Simulation summary

## cubic chromium indium telluride (Cr4InTe8) (F-43m), moments aligned ↑↑↓↓
MS-PBEl results
magnetization M: 0.00 μ_B/atom

## rhombohedral zinc iron germanide (Zn2Fe3Ge) (R-3m), up-up-down spin configuration
MS-B86bl results
remark: doubtful
energy difference E − E(ferromagnetic start): 175.1 meV per Fe atom

## orthorhombic Mg-Cd-Y-Cu compound Mg2CdY3Cu3 (Amm2), under biaxial strain of -2.25% in the (001) plane
DFT (r2SCAN) results
length of lattice vector a: 3.857 Å
cell parameter along the b axis: 12.61 Å
unit cell dimension c: 7.618 Å
mass per unit volume: 5.544 g/cm3
average nearest-neighbor distance: 2.780 Å
minimum first-shell coordination distance d_min of Y: 2.933 Å

## monoclinic chromium monosilicide (P21/c), under uniaxial strain of -2% in the [100] direction
DFT (LDA) results
density of states within about 0.2 eV of the Fermi energy: 0.647 states/eV per atom